Calculated properties

At the r2SCAN+rVV10 level, a surface Co atom (bonded to H and 7 Si; 0.6 Å below the adsorbate-free surface's top heavy atom) beside reacted SiH2(NHtBu)2 (split into C8H21N2Si (on Co and Si) and H (on Co and Si)) on bare CoSi2(111), ending in a Si-Co-Si trilayer (coverage 0.91 per nm²) (remark: other products may be lower) shows a r(Co-H) of 1.60 Å, a shortest Co–Si bond of 2.23 Å and a maximum Co–Si bond length of 2.38 Å.
At the r2SCAN+rVV10 level, a surface Co atom (bonded to H and 9 Co; level with the adsorbate-free surface's top heavy atom; one of 2 alike) beside reacted H2 (split into 2 × H (on Co)) on bare (0001)-oriented cobalt surface (areal coverage of 1.19 per square nanometer) (remark: other products may be lower) shows a r(Co-H) of 1.63 Å, a Co-Co bond length (min) of 2.38 Å and a Co-Co bond length (max) of 2.52 Å.